DFT results

Formula	System	Method	Remark	Quadrupole coupling C_Q of ¹⁷O [MHz]	Field-gradient asymmetry η
a-InGaZnO4 at a low density of 5.24 g/cm³	O atom (neighbours Ga at 1.83 Å (which has 4 O), Zn at 2.03 Å (4 O), Zn at 2.03 Å (4 O), Zn at 2.22 Å (3 O); 2.85 Å from the defect) at interstitial H (charge -1; as H on metal; nearest metals Zn at 1.6 Å, Zn at 2.6 Å, Ga at 2.7 Å, Zn at 3.1 Å and In at 3.1 Å)	r2SCAN	such values missed their lab check; a learned potential made the glass; usually not the lowest form at this charge	3.33	0.67